diamond-cubic Ge (space group Fd-3m), interstitial Al, charge +1, no free-carrier scattering, 1e20 defects/cm³ by PBEsol (partly with r²SCAN force constants) + T-matrix and Boltzmann transport (remark: the same calculation in r2SCAN missed its lab check on dopants that give free carriers; from a small supercell, whose images affect the defect strongly; the host's gap nearly or wholly closes in this functional) → relative lowering of the 300 K lattice thermal conductivity 30 %, thermal resistivity increment ΔW (300 K) 8.4 m K/kW
3C-SiC (space group F-43m, cubic), bismuth replacing carbon, 1×10²⁰ cm⁻³ of defects in the +1 charge state, neglecting phonon-carrier scattering by PBEsol (partly with r²SCAN force constants) + T-matrix and Boltzmann transport (remark: the same calculation in r2SCAN missed its lab check on dopants that give free carriers; the defect's scattering is probably a little low) → relative lowering of the 300 K lattice thermal conductivity 71 %, thermal resistivity increment ΔW (300 K) 5.0 m K/kW
wurtzite AlN, indium replacing aluminum, neutral defects, 1 × 10²⁰ cm⁻³, directionally averaged by PBEsol (partly with r²SCAN force constants) + T-matrix and Boltzmann transport (remark: the same calculation in r2SCAN missed its lab check) → relative lowering of the 300 K lattice thermal conductivity 59 %, thermal resistivity increment ΔW (300 K) 4.6 m K/kW
cubic BAs (space group F-43m), Ru on B's site, charge +1, no free-carrier scattering, 1e20 defects/cm³ by r²SCAN + T-matrix and Boltzmann transport (remark: this method missed its lab check on dopants that give free carriers) → relative lowering of the 300 K lattice thermal conductivity 90 %, thermal resistivity increment ΔW (300 K) 5.9 m K/kW
bixbyite In2O3 (space group Ia-3, cubic), yttrium replacing indium, C2 site of the In sublattice, no net charge, 1x10^20 defects per cm^3 by r²SCAN + T-matrix and Boltzmann transport (remark: this method missed its lab check) → relative lowering of the 300 K lattice thermal conductivity 1.3 %, thermal resistivity increment ΔW (300 K) 0.96 m K/kW
zinc-blende Ge0.5Si0.5 (space group F-43m, cubic), hydrogen interstitial, ordered cell, defect charge -1, defect density 1e20 cm⁻³, scattering by free carriers not included by HSE06 (partly with r²SCAN force constants) + T-matrix and Boltzmann transport (remark: the same calculation in r2SCAN missed its lab check on dopants that give free carriers; from a small supercell, whose images affect the defect strongly; the real, disordered material conducts heat much less well) → relative lowering of the 300 K lattice thermal conductivity 36 %, thermal resistivity increment ΔW (300 K) 4.3 m K/kW
zinc-blende GaAs (space group F-43m), Zr on Ga's site, charge +1, no free-carrier scattering, 1e20 defects/cm³ by r²SCAN + T-matrix and Boltzmann transport (remark: this method missed its lab check on dopants that give free carriers; the defect's scattering is probably a little low) → relative lowering of the 300 K lattice thermal conductivity 43 %, thermal resistivity increment ΔW (300 K) 18 m K/kW
zinc-blende BP (space group F-43m, cubic), sodium interstitial, 1×10²⁰ cm⁻³ of defects in the +1 charge state, neglecting phonon-carrier scattering by HSE06 (partly with r²SCAN force constants) + T-matrix and Boltzmann transport (remark: the same calculation in r2SCAN missed its lab check on dopants that give free carriers) → relative lowering of the 300 K lattice thermal conductivity 51 %, thermal resistivity increment ΔW (300 K) 1.9 m K/kW
diamond (C), substitutional scandium atom, 1×10²⁰ cm⁻³ of defects in the +1 charge state, neglecting phonon-carrier scattering by PBEsol (partly with r²SCAN force constants) + T-matrix and Boltzmann transport (remark: the same calculation in r2SCAN missed its lab check on dopants that give free carriers; rough, as its electronic state depends on the k-points; rough, as it relaxed to another structure than r2SCAN's; that move may be an artifact of one k-point; rough, as its distortion may be an artifact of one k-point) → relative lowering of the 300 K lattice thermal conductivity 80 %, thermal resistivity increment ΔW (300 K) 1.8 m K/kW
alpha-Al2O3 (space group R-3c), interstitial Cu, charge +1, no free-carrier scattering, 1e20 defects/cm³, averaged over directions by PBEsol (partly with r²SCAN force constants) + T-matrix and Boltzmann transport (remark: the same calculation in r2SCAN missed its lab check on dopants that give free carriers; the defect's scattering is probably a little low; rough, as an atom is too loosely held to be harmonic) → relative lowering of the 300 K lattice thermal conductivity 21 %, thermal resistivity increment ΔW (300 K) 7.2 m K/kW
rhombohedral ZnInGaO4 (space group R3m, rhombohedral), erbium replacing zinc, ordered cell, q = +1, no phonon-electron scattering, n_def = 1e20 cm⁻³, isotropic average by r²SCAN + T-matrix and Boltzmann transport (remark: this method missed its lab check on dopants that give free carriers; the defect's scattering is probably a little low; the real, disordered material conducts heat much less well; probably a little high, from the phonon mesh) → relative lowering of the 300 K lattice thermal conductivity 26 %, thermal resistivity increment ΔW (300 K) 15 m K/kW
zinc-blende AlAs, iron replacing aluminum, charge q = 0, 2S = 5, n_def = 1×10²⁰ cm⁻³ by PBEsol (partly with r²SCAN force constants) + T-matrix and Boltzmann transport (remark: the same calculation in r2SCAN missed its lab check; leaves out scattering by the defect's spin or reorientation) → relative lowering of the 300 K lattice thermal conductivity 39 %, thermal resistivity increment ΔW (300 K) 9.2 m K/kW
wurtzite BeO (space group P63mc), interstitial Li, charge +1, no free-carrier scattering, 1e20 defects/cm³, averaged over directions by HSE06 (partly with r²SCAN force constants) + T-matrix and Boltzmann transport (remark: the same calculation in r2SCAN missed its lab check on dopants that give free carriers; the defect's scattering is probably a little low) → relative lowering of the 300 K lattice thermal conductivity 33 %, thermal resistivity increment ΔW (300 K) 1.3 m K/kW
monoclinic Ga2O3, carbon replacing gallium, Ga(tet) site, q = +1, relaxed off-site C, N_defect = 1e20 cm^-3, no scattering by free carriers, isotropic average by HSE06 (partly with r²SCAN force constants) + T-matrix and Boltzmann transport (remark: the same calculation in r2SCAN missed its lab check on dopants that give free carriers; the defect's scattering is probably a little low; probably a little high, from the phonon mesh) → relative lowering of the 300 K lattice thermal conductivity 19 %, thermal resistivity increment ΔW (300 K) 15 m K/kW
rutile SnO2 (space group P42/mnm), Mg on Sn's site, charge -2, no free-carrier scattering, 1e20 defects/cm³, averaged over directions by PBEsol (partly with r²SCAN force constants) + T-matrix and Boltzmann transport (remark: the same calculation in r2SCAN missed its lab check on dopants that give free carriers; the defect's scattering is probably a little low) → relative lowering of the 300 K lattice thermal conductivity 20 %, thermal resistivity increment ΔW (300 K) 6.4 m K/kW
zinc-blende AlP (space group F-43m, cubic), phosphorus vacancies, 1×10²⁰ cm⁻³ of defects in the +1 charge state, neglecting phonon-carrier scattering by PBEsol (partly with r²SCAN force constants) + T-matrix and Boltzmann transport (remark: the same calculation in r2SCAN missed its lab check on dopants that give free carriers; the defect's scattering is probably a little low; a lower structure may have been missed; this charge state may not be the stable one; rough, as an atom is too loosely held to be harmonic) → relative lowering of the 300 K lattice thermal conductivity 65 %, thermal resistivity increment ΔW (300 K) 23 m K/kW
wurtzite ZnO, oxygen vacancies, defect charge +2, conc. 1E20 cm-3, w/o free-carrier scattering, directional avg. by PBEsol (partly with r²SCAN force constants) + T-matrix and Boltzmann transport (remark: the same calculation in r2SCAN missed its lab check on dopants that give free carriers; the defect's scattering is probably a little low; a lower structure may have been missed; this charge state may not be the stable one) → relative lowering of the 300 K lattice thermal conductivity 43 %, thermal resistivity increment ΔW (300 K) 16 m K/kW
rock-salt MgO, boron replacing magnesium, 1×10²⁰ cm⁻³ defects in the -1 charge state, B displaced from the lattice site on relaxation, without phonon–carrier scattering by r²SCAN + T-matrix and Boltzmann transport (remark: this method missed its lab check on dopants that give free carriers; the defect's scattering is probably a little low) → relative lowering of the 300 K lattice thermal conductivity 33 %, thermal resistivity increment ΔW (300 K) 9.0 m K/kW
zinc-blende InP (space group F-43m), C on In's site, neutral, 1 unpaired electron, C relaxed off the site, 1e20 defects/cm³ by r²SCAN + T-matrix and Boltzmann transport (remark: this method missed its lab check; leaves out scattering by the defect's spin or reorientation) → relative lowering of the 300 K lattice thermal conductivity 67 %, thermal resistivity increment ΔW (300 K) 31 m K/kW